First-principles data

## SrZnOSe (P63mc)
r2SCAN, for one domain at 0 K results
abs(d33): 5.7 pC/N

## Ta3GaB4 (P-6m2)
phonons alone in PBEsol, at 300 K results
electron mean free path λ (300 K): 10.1 nm

## RuOs3Si4 (R3, no. 146)
r2SCAN with spin-orbit coupling results
spin splitting at the top of the valence band with the r2SCAN meta-GGA: 278 meV
CBM spin splitting (r2SCAN): 169 meV
Rashba coupling strength αR at the bottom of the conduction band in r2SCAN: 0.91 eV Å
uniaxial spin fraction at the CB edge (r2SCAN): 100 %
valley splitting energy at the top of the valence band with the r2SCAN meta-GGA: 278 meV

## ScAlC (Cmcm, no. 63)
r2SCAN+rVV10 results
calculated density: 3.29 g/cm^3
energy relative to competing phases: 1 meV atom⁻¹
atomisation energy per atom: 5.84 eV/atom
electronic density of states at the Fermi level N(EF): 0.12 per eV per atom